First-principles data

[ωB97X-D3(BJ)] reactant-complex minimum on the gas-phase potential energy surface for the silylation RhCl₃ + Si₂H₆ → Rh(SiH₃)Cl₂ + SiH₃Cl, S = 0 (remark: a ground state's spin is unsure): relative entropy at 298 K and 1 bar (vs. separated reactants) = -178.5 J/(mol K)
[ωB97X-D3(BJ)] reactant complex of the gas-phase reaction Hf(CH3O)3Cp + C6H5OH → Hf(OC6H5)(CH3O)2Cp + CH3OH, singlet; second reactant: a molecular model of a phenolic hydroxyl; surface modeled: an oxidised carbon mask, or a resist: relative entropy at 298 K and 1 bar (vs. separated reactants) = -196.9 J/(mol K), Hirshfeld partial charge summed over the first reactant's atoms = 0.06 e
[ωB97X-D3(BJ)] reactant complex of the gas-phase abstraction Ir(MeCp)(chd) + CH3 → Ir(cyclo[CH2CHCHCHCHCH])(MeCp) + CH4, doublet; chd: 1,3-cyclohexadiene: relative entropy at 298 K and 1 bar (vs. separated reactants) = -98.9 J/(mol K), Hirshfeld partial charge summed over the first reactant's atoms = 0.00 e, fragment spin population of reactant 1 = 0.02
[ωB97X-D3(BJ)] product complex for the gas-phase ligand-exchange reaction MoO₂Br₂ + Zn(C₂H₅)₂ → MoO₂(C₂H₅)Br + Zn(C₂H₅)Br, S = 0: relative entropy at 298 K and 1 bar (vs. separated reactants) = -173.9 J/(mol K), length of the extra oxygen-zinc bond connecting the two reaction partners = 2.10 Å, MBO of the extra O–Zn bond between the two reactants = 0.29, Hirshfeld partial charge summed over the first reactant's atoms = -0.23 e